[r²SCAN] Cl substituting for Si at the coincidence interface of tetragonal WSi2(110) with N-terminated TiN(111), one solute atom per 0.71 nm², matched at 4:9 surface cells, rotated by 0.2°, TiN strained by 1.2% and 0.4% (remark: not checked against measurements; an idealized interface, with no sites tried inside the TiN): FS segregation energy on the TiN side of the fracture with respect to substitutional solute in bulk WSi₂ (negative favors segregation) = -4.26 eV